{"compound": "tungsten (W)", "space_group": "#229", "system": "interstitial B atom, energetically preferred site, B with 6 neighboring W", "method": "DFT (r2SCAN)", "d_min(B-W) [angstrom]": 1.97, "shortest distance from B to any W site of the undistorted host lattice [angstrom]": 1.59}